Simulation summary

At the RPBE//r²SCAN+rVV10 level, the reaction B2H6(g) → BH3* + BH3(g) (dissociative adsorption) at two neighbouring rebonded atoms at a step's foot (bare Si and bare Si) on 2×1-reconstructed Si(001) with rebonded SB steps, otherwise H-terminated (A = 4.73 nm² per surface cell) (remark: not checked against measurements; other bonds change too) shows a reaction energy from separated reactants to separated products of -0.07 eV.
According to r2SCAN, an O atom (of a hydroxyl; neighbours Zn at 1.97 Å (which has 4 O), In at 2.17 Å (6 O), In at 2.60 Å (6 O); H at 0.975 Å; 0.98 Å from the defect) at interstitial H (charge -1; as a hydroxyl; nearest metals Zn at 2.4 Å, In at 2.6 Å, Ga at 2.6 Å, In at 2.7 Å and In at 2.9 Å) in amorphous In-Ga-Zn oxide (In:Ga:Zn = 3:1:1) (remark: not checked against measurements; a learned potential made the glass; metals trap two of the electrons, and in HSE06 such forms are almost never as stable as charge +1; includes a lasting rearrangement of the glass; without the cell's charged background, about 0.2 eV higher per unit of positive charge; with the core hole its sign may differ) has an initial-state O 1s core-level shift (CLS) from the mean O binding energy in the defect-free film of 0.54 eV and an O 1s binding energy shift in the initial-state approximation, relative to the same atom without the defect of 0.88 eV.
At the r2SCAN level, a defect pair of a silicon-for-gallium substitution and a gallium-site vacancy (Si_Ga–V_Ga) in gallium mononitride (charge -1, C1 symmetry, atom: the defect's Si, with 4 N as neighbours) (remark: the defect has a further local mode, which wasn't calculated) shows an ωE (stiffest axis, all other atoms clamped) of 615 cm^-1, a middle principal Einstein frequency of the atom with the rest of the lattice held fixed of 519 cm^-1 and an Einstein wavenumber along the softest principal axis (all other atoms fixed) of 499 cm^-1.
At the transition-state theory on ωB97M-V//r²SCAN+rVV10 level, the ligand transfer F* + BCl3 → Cl* + BFCl2, which hands Cl to a top Hf atom (originally bonded to 6 F; already with 2 Cl in place of as many F) on (100) HfF₄ surface (surface area of 1.52 nm² per cell) (remark: r2SCAN+rVV10 missed its lab check on barriers; other bonds change too) shows a log10 of the reaction rate per free site (s⁻¹) from the gas at 1 Torr and 150 °C of -1.8, a log10 of the reaction rate per free site (s⁻¹) from the gas at 1 Torr and 250 °C of -1.2, a log10 of the reaction rate per free site (s⁻¹) from the gas at 1 Torr and 350 °C of -0.9, a log10 k (k in s⁻¹) at 150 °C, starting from the adsorbed state of 5.6, a log10 k (k in s⁻¹) at 250 °C, starting from the adsorbed state of 6.7 and a log10 k (k in s⁻¹) at 350 °C, starting from the adsorbed state of 7.4.
At the rev-vdW-DF2//r²SCAN+rVV10 level, the reaction Sn* + 4 F* + 4 HNMe2(g) → Sn vacancy + Sn(NMe2)4(g) + 4 HF(g) at a top Sn atom (originally bonded to 5 O and 1 F) on fluorinated (110) surface of rutile SnO₂ bearing 9.3 F atoms per nm² (surface area of 1.29 nm² per cell) (remark: r2SCAN+rVV10 missed its lab check on which materials etch; sensitive to the slab's thickness) shows an overall ΔE per removed atom of 6.82 eV.
At the PBEsol on HSE06 geometries level, Ca on Ga's site next to interstitial H in β-Ga2O3 (C2/m) (charge +1, spin 1/2, on the Ga site with 6 O at a mean 2.00 Å, about C1 symmetry, nucleus: O with 3 Ga at 1.86 to 1.95 Å, 2.77 Å from the atom with the most spin) shows an isotropic hyperfine parameter a for ¹⁷O of -5.03 MHz, an anisotropic part b of the ¹⁷O hyperfine interaction (A∥ = a_iso + 2b) of -11.1 MHz, an oxygen-17 quadrupole coupling constant (QCC) of 5.83 MHz and an atomic spin population (Voronoi partitioning) of 0.069 electrons.
At the r²SCAN+rVV10 level, one Ga atom on free-standing monolayer 1H-MoS2 with Re in place of one Mo (where it lands, in a periodic sheet of 81 atoms) shows an energy of the highest occupied state referenced to the atom-side vacuum level of -4.51 eV and a LUMO level, with the atom-side vacuum level as zero of -4.15 eV.
At the RPBE//rev-vdW-DF2 level, CH3OH adsorbed on Mo(321) precovered with 2.4 (Cp) per nm² (1.67 nm² cell) (remark: the same calculation in rev-vdW-DF2 missed its lab check on clean surfaces; the layer has a lower arrangement that the search missed) shows an adsorption energy (negative values indicate binding) of 0.16 eV.
At the r²SCAN ΔSCF level, a Zn atom (neighbours O at 1.92, 2.00, 2.04 and 2.12 Å; nearest metal Ga at 3.08 Å; 2.84 Å from the defect) at interstitial H (charge +1; as a hydroxyl; nearest metals Ga at 2.3 Å, Zn at 2.4 Å, Zn at 2.8 Å, Ga at 3.0 Å and Ga at 3.3 Å) in amorphous Ga-Zn-O with Ga:Zn = 5:1 (remark: not checked against measurements; a learned potential made the glass; without the cell's charged background, about 0.2 eV higher per unit of positive charge) shows a Zn 2p XPS binding energy shift vs. the mean over Zn atoms in the defect-free film of 0.64 eV.
According to r2SCAN, V migration by the vacancy mechanism in HfB2 (P6/mmm) (on Hf's site, paired with a vacancy of Hf) has a vanadium Bader net charge in the minimum-energy state of 1.25 e, a local magnetic moment on V in the most stable configuration of 0 μ_B, a defect-induced volume change upon relaxation, lowest-energy state of -8.8 Å^3, a closest V-B contact in the lowest-energy structure of 2.46 Å and a closest V-Hf contact in the lowest-energy structure of 3.11 Å.
According to RPBE at r²SCAN's lattice, B on Si's site next to S on C's site in 4H-SiC (P63mc) (4H polytype, charge +1, Cs symmetry) has a mean separation of the defect's boron atom from 3 neighbouring carbon atoms of 1.683 Å.
According to r2SCAN, a Zr atom (bonded to 8 O at 2.10 to 2.53 Å; bonded to the added O; 2.9 Å into the monoclinic ZrO2(010) from the electrode's outer plane) at interstitial O (2.5 Å into the monoclinic ZrO2(010) from the electrode's outer plane) in a stack of m-phase ZrO₂(010) film between TiN(001) contacts with 5.5 added oxygen atoms per square nanometer (remark: one small model of the interface; includes a wider rearrangement of the stack; atoms move off their sites) has a ground-state atoms-in-molecules (AIM) charge on Zr of 2.67 e and a change in the atom's electron count on creating its core hole, for bands within about 1 eV of the Fermi level of 0.44.
According to DD-PBE0 on HSE06 geometries, Sb on Y's site in cubic Y2O3 (Ia-3) (charge -3, spin 1/2, on the Y site with 6 O at a mean 2.28 Å, about C2 symmetry, nucleus: Sb with 2 O at 2.15 to 2.16 Å, part of the defect and with the most spin) (remark: this charge is never the stable one) has an atomic spin population (Voronoi partitioning) of 0.511 electrons.
According to rev-vdW-DF2, the reaction Rh(MeCp)(chd)* + H* → Rh(chd)* + MeCpH* on Rh(211) precovered with 11.2 H per nm² (1.78 nm² cell, MeCpH: 1-methylcyclopentadiene, chd: 1,3-cyclohexadiene) (remark: this method missed its lab check on clean surfaces' barriers; the clean surface's value is doubtful; the barrier may be too low, as DFT didn't follow the whole path; only an estimate, as no saddle converged; the clean surface's cell may differ in width) has a ΔΔE_TS (covered − clean, each vs. gas phase) of 0.94 eV.
According to LAK on r²SCAN geometries, Zn-doped GaAlAs₂ (P-4m2, 3.12% of Ga sites substituted, 3.4×10²⁰ cm⁻³) (atomically ordered alloy, neutral dopants on a regular lattice, r2SCAN cell of the dopant-free crystal, SOC off) (remark: not checked against measurements) has a height of the valence-band maximum (VBM) above the Fermi energy of 0.116 eV and a conduction band edge energy measured from the Fermi level of 1.905 eV.
According to ωB97X-D3(BJ), the reactant complex of the gas-phase abstraction Rh(EtCp)(CO)2 + O → Rh(cyclo[C(CHCH3)CHCHCHCH])(CO)2 + OH (in the S = 1 spin state) has a r_C–H (bond cleaved in the reaction) of 1.10 Å, a Mayer bond index of the C-H bond that the reaction cleaves of 0.92, a distance between the O and H atoms that become bonded in the reaction of 2.60 Å and a bond order (Mayer) of the O–H bond formed on going from reactants to products of 0.00.